- chalcopyrite GaAgTe₂: GGA-PBE lowest optical phonon at the zone centre (negative if imaginary) 31.52 cm⁻¹
- tetragonal SnHf₂Pb₃O₉ (P4/mmm, No. 123): SevenNet-l3i5 (machine-learned potential) lowest optical phonon at the zone centre (negative if imaginary) -103.2 cm⁻¹
- cubic K2SiF6 (Fm-3m), -1.6% uniaxial strain along [001]: GGA-PBE lowest optical phonon at the zone centre (negative if imaginary) 35.36 cm⁻¹, mean electronic relative permittivity 1.861, long-wavelength refractive index (mean over directions) 1.364, birefringence (extraordinary less ordinary index) -0.002 [experimental value: unstrained K2SiF6 (I1_1 type, Fm-3m): refractive index 1.3391 (at 589 nm)]
- orthorhombic ordered GaP₀.₂₅As₀.₅Sb₀.₂₅ (Pmm2, No. 25): PET-OMAD-S (machine-learned potential) lowest optical phonon at the zone centre (negative if imaginary) 56.41 cm⁻¹
- hexagonal PdMoGe (P6̄2m, No. 189): MACE-MPA-0 (machine-learned potential) (remark: doubtful: it relaxed to a cell whose proportions differ from the given one's by over 8%) lowest optical phonon at the zone centre (negative if imaginary) 63.34 cm⁻¹
- hexagonal InMo₃Te₃ (P6₃/m, No. 176), uniaxial strain ε = +1% along [112̄0]: PET-OMAD-S (machine-learned potential) lowest optical phonon at the zone centre (negative if imaginary) 34.98 cm⁻¹
- monoclinic V₃Li₃S₅Se (Cm, No. 8): PET-OMAD-S (machine-learned potential) lowest optical phonon at the zone centre (negative if imaginary) 115.8 cm⁻¹
- RuAg (P4/mmm), on the lattice of RuIr: SevenNet-0 (machine-learned potential) lowest optical phonon at the zone centre (negative if imaginary) 167.8 cm⁻¹
- rhombohedral ordered In₀.₄Al₀.₆P₀.₄As₀.₆ (R3m, No. 160), under 4 GPa pressure: r²SCAN lowest optical phonon at the zone centre (negative if imaginary) 39.08 cm⁻¹
- AgZn2InSe4 (I-42m): SevenNet-0 (machine-learned potential) lowest optical phonon at the zone centre (negative if imaginary) 41.10 cm⁻¹
- rhombohedral ordered AlP₀.₅Sb₀.₅ (R3m, No. 160), under 2 GPa pressure: GGA-PBE lowest optical phonon at the zone centre (negative if imaginary) 70.68 cm⁻¹
- orthorhombic ordered AlP₀.₂₅As₀.₇₅ (Amm2, No. 38): GFN1-xTB (tight binding) lowest optical phonon at the zone centre (negative if imaginary) 48.28 cm⁻¹
- hexagonal ordered Si₀.₅Ge₀.₅ (P6₃mc, No. 186), biaxially strained by -1.5% in the (0001) plane: LDA lowest optical phonon at the zone centre (negative if imaginary) 54.37 cm⁻¹
- CuAu-ordered In₀.₅Ga₀.₅Sb: PBE+D3(BJ) lowest optical phonon at the zone centre (negative if imaginary) 39.11 cm⁻¹
- L12 Ni₃Cu: GGA-PBEsol lowest optical phonon at the zone centre (negative if imaginary) 206.4 cm⁻¹
- orthorhombic CoIrRuTa (Pmmm, No. 47): PET-OMat-S (machine-learned potential) lowest optical phonon at the zone centre (negative if imaginary) 115.9 cm⁻¹
- anatase TiO₂ (I4₁/amd, No. 141), +2.4% equibiaxial strain in (001), other strain components zero: GGA-PBE lowest optical phonon at the zone centre (negative if imaginary) -57.55 cm⁻¹, mean electronic relative permittivity 6.819, long-wavelength refractive index (mean over directions) 2.611, birefringence (extraordinary less ordinary index) -0.069 [experimental value: unstrained TiO2 (anatase, I41/amd): electronic permittivity 6.25 (single crystal, from square of refractive index), refractive index 2.5 (visible light, approximate average value), size of the birefringence 0.073 (at 589 nm)]
- Al3As2Sb (P3m1), +1% biaxial strain in the (0001) plane, other dimensions held: SevenNet-0+D3(BJ) (machine-learned potential) lowest optical phonon at the zone centre (negative if imaginary) 28.67 cm⁻¹
- θ-TaN (P6̄m2, No. 187): MACE-MPA-0 (machine-learned potential) lowest optical phonon at the zone centre (negative if imaginary) 420.7 cm⁻¹
- Li2CuBi (Fm-3m), at 12 GPa: GGA-PBEsol lowest optical phonon at the zone centre (negative if imaginary) 99.77 cm⁻¹
- wurtzite CdSe: GGA-PBEsol lowest optical phonon at the zone centre (negative if imaginary) 32.98 cm⁻¹
- tetragonal InSc₂YN₄ (P4mm, No. 99), -2.25% equibiaxial strain in (001), other strain components zero: GGA-PBEsol lowest optical phonon at the zone centre (negative if imaginary) 111.8 cm⁻¹
- tetragonal Nb₃Zr₂N₅ (I4/mmm, No. 139): PET-OMat-S (machine-learned potential) lowest optical phonon at the zone centre (negative if imaginary) -187.6 cm⁻¹
- orthorhombic Ta₂O₅ (Cmmm, No. 65): PET-OMAD-S (machine-learned potential) lowest optical phonon at the zone centre (negative if imaginary) 19.53 cm⁻¹